Computed values

MS-B86bl predicts that tetragonal NbZn₂In (space group P4/mmm) has a density of states within about 0.2 eV of the Fermi energy of 0.234 states/eV per atom and a ⟨v_F⟩ of 7.010 10⁵ m/s.